Simulation summary

formula & space group & theory & result & experimental value \\
\hline
θ-Al₂O₃ & C2/m, no. 12 & r2SCAN+rVV10 & density 3.64 g/cm³; energy above competing phases 30 meV/atom; cohesive energy 6.55 eV/atom & density = 3.56 g/cm³ (θ, 293 K); Al2O3 (hexagonal, R-3c): cohesive energy = 6.342 eV per atom (0 K) \\
Zr₄IrGa & I422, no. 97 & r2SCAN & density 8.65 g/cm³; energy above competing phases 53 meV/atom; cohesive energy 6.05 eV/atom; states at Fermi level 0.72 per eV per atom & - \\
Ruddlesden-Popper Ba₂SnO₄ & - & r2SCAN+rVV10 & density 6.68 g/cm³; energy above competing phases -29 meV/atom; cohesive energy 5.46 eV/atom & Ba2SnO4 (I4/mmm): density = 6.4 g/cm³ (nanostructure, experimental, nanocrystalline powder, hydrostatic in toluene) \\
Ca6FeRh3O12 & R32 & r2SCAN+U & density 5.06 g/cm³; energy above competing phases 53 meV/atom & - \\